Computed values

Formula  Method  Shortest C-Rh distance (adsorbate C, surface Rh) [Å]  Shortest O-Rh distance (adsorbate O, surface Rh) [Å]  Maximum C-H bond length within the adsorbate [Å]  Maximum C–C bond distance in the adsorbate [Å]  C–O bond length in the adsorbate [Å]
adsorbed CH2CHCHCO on Rh(211)  rev-vdW-DF2  1.96  2.14  1.10  1.48  1.25